{"compound": "arsenious sulfide", "space_group": "C2/m", "method": "PBE+D3(BJ)", "lattice constant a [Å]": 12.85, "lattice constant b [Å]": 3.576, "lattice constant c [Å]": 8.953}